Computed values

At the DFT (PBE) level, a neutral oxygen vacancy defect (VO) (site 6 of 6) in ZrHf3O8 [Amm2, orthorhombic] (24-site supercell) shows a largest shift of a host atom of 0.087 Å.

According to DFT (PBEsol), neutral interstitial palladium (Pd_i) in orthorhombic PdSi (32-site supercell) has a largest shift of a host atom of 0.352 Å.

According to r2SCAN meta-GGA, a neutral interstitial hydrogen atom (H_i) in cubic ZrMnF6 (32-site supercell) has a largest shift of a host atom of 0.008 Å.

According to DFT (PBEsol), a neutral Si vacancy in MgSiN2 [P3m1] (36-atom cell) has a largest shift of a host atom of 0.353 Å.

At the DFT (PBEsol) level, neutral carbon on the silicon site (CSi) in Si2GeC [P-4m2, tetragonal] (32-site supercell) shows a largest shift of a host atom of 0.361 Å.

According to DFT (PBE), a neutral H interstitial in rock-salt HfC [Fm-3m] (32-atom cell) has a largest shift of a host atom of 0.084 Å.

At the PBE+D3(BJ) level, a neutral Ti interstitial in TaTiSe4 [P-6m2] (24-atom cell) shows a largest shift of a host atom of 0.104 Å.

According to DFT (PBE), a neutral interstitial lithium atom (Li_i) in SiO2 [P6322, hexagonal] (36-site supercell) has a largest shift of a host atom of 0.491 Å.

At the DFT (PBE) level, neutral interstitial gallium (Ga_i) in Ga2SbAs [Pmm2, orthorhombic] (24-site supercell) shows a largest shift of a host atom of 0.146 Å.

At the r2SCAN+D3(BJ) level, neutral interstitial selenium (Se_i) in Mo2S3Se [Pmm2, orthorhombic] (24-site supercell) shows a largest shift of a host atom of 1.011 Å.

At the r2SCAN meta-GGA level, a neutral interstitial lithium atom (Li_i) in rock-salt ScAs [Fm-3m, cubic] (32-site supercell) shows a largest shift of a host atom of 0.199 Å.

According to DFT (PBE), neutral interstitial zirconium (Zr_i) in Zr4HfC2N3 [Cm, monoclinic] (30-site supercell) has a largest shift of a host atom of 1.268 Å.